DFT results

Task: estimate the HSE06-D3(BJ)//r2SCAN+rVV10 result for an inhibitor layer of (3-aminopropyl)triethoxysilane (bound by APTES + H* → SiC7H18NO2* + C2H6O) on amorphous HfO2 with 6.7 OH per nm² (1.19 nm² cell) (remark: r2SCAN+rVV10 missed its lab check on layers' densities and losses; one patch of a glass that a learned potential made).
Answer: areal density at saturation (limit: no sites left, or further molecules bound more than 1.1 eV less strongly than the first) 1.7 molecules per nm²